We ran PBEsol on AgYS2O8 (C2/m, monoclinic) and found that its onset energy of strong light absorption (abs. coeff. 10/μm) is 5.787 eV, its R(589 nm) is 6.951 %, its refractive index n (λ = 589 nm) is 1.716, its k (589 nm) is 0.000, its refractive index n (λ = 193 nm) is 2.194 and its k (193 nm) is 0.553.

When PdSn4 (Ccce) (+3% uniaxial strain along [100], other dimensions held) is calculated with PBEsol, the strain-induced change in total energy is 7.767 meV per atom and the longitudinal stress in uniaxial tension (+) or compression (−) is 3.264 GPa.